{"compound": "tetragonal Ni-Ga-Sn compound Ni₁₂GaSn₃", "space_group": "No. 123", "method": "r²SCAN", "Ni 3d projected DOS at the Fermi level (states/eV per Ni atom)": 0.61, "Ga 4s projected DOS at the Fermi level (states/eV per Ga atom)": 0.035, "Ga 4p projected DOS at the Fermi level (states/eV per Ga atom)": 0.11, "Sn 5s projected DOS at the Fermi level (states/eV per Sn atom)": 0.057, "Sn 5p projected DOS at the Fermi level (states/eV per Sn atom)": 0.092}